compound, space group, case, theory, remark, result
TiNbPt2Si2, P21/c, 2 + 2 superlattice, r2SCAN, -, mass density 10.85 g/cm^3; average nearest-neighbour interatomic distance 2.478 Å; unit cell dimension a 7.640 Å; lattice parameter b 7.358 Å; lattice constant c 6.395 Å; cell angle beta (conventional cell) 90.19 °
orthorhombic Ti-Cu-Ni compound Ti2Cu5Ni5, No. 47, 1/1 superlattice, EAM (force field), -, volume 12.1 Å3/atom
orthorhombic Ca-Ni-Co compound Ca4NiCo3, No. 25, -, PBEsol+DMFT, -, highest long-lived on-site d-electron moment in the paramagnetic (PM) phase 0.742 Bohr magnetons; instantaneous d-shell moment (maximum over sites) 1.464 Bohr magnetons; ratio of the quasiparticle effective mass to the band mass 2.224
tetragonal Ru2Co2Cu2AlGa, No. 99, 2/2 superlattice, PBEsol, -, enthalpy of formation -0.01 eV/atom
tetragonal Cs4Cd4P2BiSb, No. 99, 1/1 superlattice, PET-OMat-S (machine-learned potential), -, elastic constant C44 8.51 GPa; isotropic Poisson ratio (VRH) 0.216; aggregate compressional wave velocity V_P 2.259 km/s; transverse elastic wave velocity in the polycrystal 1.359 km/s; θ_D from the mean sound velocity 136.4 K
monoclinic thorium tin sulfide (ThSnS3), No. 11, -, DD-r²SCANH, -, theoretical band gap 1.72 eV
tetragonal Mg-Zr-In compound MgZr2In, No. 123, -, PBEsol, -, enthalpy of formation -0.22 eV/atom
GdYAl4, F-43m, 1 + 1 superlattice, r2SCAN, -, volume 20.3 Å3/atom
rhombohedral Ti-Zn-Rh compound Ti2Zn3Rh3, No. 166, 1/1 superlattice, HSE06, doubtful: it includes the strain energy of another functional's geometry, enthalpy of formation -0.51 eV/atom
cubic Hf-Pd-Ni-Zn compound HfPdNiZn, No. 216, -, OFR2, -, volume 14.6 Å3/atom
ZrNiAuSi2, I-4m2, -, vdW-DF, -, N(E) within ~0.4 eV of E_F 0.386 states/eV per atom
orthorhombic Pt2Pd2Ni2AlGa, No. 47, 1/1 superlattice, PET-OMat-S (machine-learned potential), -, volume 13.8 Å3/atom
rhombohedral Cu2SiGeAs2S2, No. 160, 1/1 superlattice, LDA, -, N(E) within ~0.4 eV of E_F 0.083 states/eV per atom
tetragonal In-Sn compound InSn, No. 129, 2/2 superlattice, LDA, -, N(E) within ~0.4 eV of E_F 0.486 states/eV per atom
tetragonal Nb-Co-In-Ga compound Nb4Co4InGa, No. 83, 1/1 superlattice, MACE-MPA-0 (machine-learned potential), -, θ_D from the mean sound velocity 361.3 K
orthorhombic W-Co compound WCo5, No. 65, -, OFR2, -, N(E) within ~0.4 eV of E_F 1.109 states/eV per atom; spin polarization near the Fermi level -31.66 %; largest atomic spin magnetic moment 1.230 Bohr magnetons
rhombohedral Hf-Zr-Ti-Rh compound Hf4Zr3Ti3Rh2, No. 166, 1/1 superlattice, PBEsol, -, N(E) within ~0.4 eV of E_F 1.125 states/eV per atom
orthorhombic copper nickel oxide (CuNiO2), No. 47, 3/3 superlattice, MACE-MPA-0 (machine-learned potential), -, volume 11.1 Å3/atom
orthorhombic Hf-Co-Pd compound Hf2CoPd, No. 38, -, PBEsol, -, volume 16.7 Å3/atom
monoclinic hafnium zirconium oxide (HfZrO4), No. 6, 3/3 superlattice, HSE06, doubtful, harmonic mean of the directional hole effective masses 2.693 m_0
hexagonal Rb2Zn2AsP, No. 187, 1/1 superlattice, LDA, -, highest zone-center phonon frequency of the computed cell 300.8 cm-1
tetragonal platinum palladium germanide (PtPdGe), No. 129, -, vdW-DF3-opt2, doubtful: it includes the strain energy of another functional's geometry, enthalpy of formation -0.44 eV/atom
orthorhombic Ta-W compound TaW3, No. 71, -, r2SCAN, -, enthalpy of formation -0.09 eV/atom
orthorhombic yttrium selenide (YSe2), No. 71, -, revTPSS, -, volume 24.3 Å3/atom